DFT results

VMoNi4 intermetallic (Pmmm), 1 + 1 superlattice by optB86b-vdW -> N(E) within ~0.4 eV of EF 0.810 states/eV per atom
ZrRu2SiGe (Pmmn), 2 + 2 superlattice by HSE06 -> mean atomic volume 15.9 Å3/atom
hafnium zirconium titanium germanide HfZrTi2Ge8 (Pmm2), 2 + 2 superlattice by PET-MAD-S 1.6 (machine-learned potential) -> mean atomic volume 17.0 Å3/atom
WSTe, sheet, two layers, parallel, S over W by HSE06@PBE (remark: doubtful) -> EA 2.72 eV
Li2PbPH (Cmcm) by WC -> N(E) within ~0.4 eV of EF 0.130 states/eV per atom
Pt3PdCoNiSi3Ge3 (P1), 2 + 2 superlattice by HSE06 -> N(E) within ~0.4 eV of EF 0.125 states/eV per atom
FePdNi2 (P4/mmm) by MACE-MPA-0 (machine-learned potential) -> mean atomic volume 12.5 Å3/atom
SiGeS4 (I-4), 1 + 1 superlattice by HSE06 -> mean atomic volume 23.4 Å3/atom
Y2Co3Ru3Ni4 intermetallic (P6/mmm), 1 + 1 superlattice by PBEsol -> total magnetic moment per atom 0.40 μ_B/atom
TaSeS (R-3m), 4 + 4 superlattice by rev-vdW-DF2 -> calculated band gap 0.00 eV; vs experimental value: TaSeS (phase not stated): band gap 0 eV (a metal, no gap)
AgNiIn2 intermetallic (P-6m2) by PBEsol -> mean atomic volume 17.8 Å3/atom
strontium yttrium sulfide SrY2S4 (P2/m) by r2SCAN -> E_form -2.43 eV/atom
Rh10SnPb (Cmmm), 2 + 2 superlattice by r2SCAN -> avg. distance from Pb to its 12 NNs 2.811 Å
calcium indium sulfide Ca2In2S5, atomically thin sheet by rVV10 -> EA 5.03 eV
Pb3SnS2Te2 (Cm) by PBEsol -> lowest photon energy hν with α ≥ 10 μm⁻¹ 1.014 eV, reflectance R at λ = 589 nm 62.45 %, n(589 nm) 5.734, extinction coefficient at 589 nm 3.968, n(193 nm) 1.095, extinction coefficient at 193 nm 1.690
NaAgCdSe2 (P3m1) by r2SCAN -> mean atomic volume 24.1 Å3/atom
Pt2Pd2Ni2AlGa (Pmmm), 2 + 2 superlattice by r2SCAN (remark: doubtful) -> E_form -0.53 eV/atom
vanadium tungsten oxide VWO4 (Pmn2_1), 2 + 2 superlattice by HISS -> calculated band gap 0.00 eV
LaAlTeSe (P1), 2 + 2 superlattice by r2SCAN -> crystal density 5.648 g/cm^3, ⟨dNN⟩ 2.727 Å, lattice parameter a 4.401 Å, length of lattice vector b 6.168 Å, unit-cell edge length c 8.592 Å, mean nearest-neighbour (NN) separation for tellurium 2.732 Å
Zr2Ta2Pt4SiGe3 (Pm), 1 + 1 superlattice by r2SCAN -> E_form -0.81 eV/atom
manganese iron cobalt germanide MnFeCo2Ge2 (Pmc2_1), 1 + 1 superlattice by r2SCAN -> reflectance R at λ = 589 nm 55.78 %, n(589 nm) 3.253, n(193 nm) 1.857, extinction coefficient at 193 nm 2.015
InS (Fm-3m) by HSE12s -> N(E) within ~0.4 eV of EF 0.390 states/eV per atom
Sc4Mn4Si3Ge (Pm) by r2SCAN -> total magnetic moment per atom 1.13 μ_B/atom
CaPd2GeSi (I4mm) by r2SCAN -> E_form -0.78 eV/atom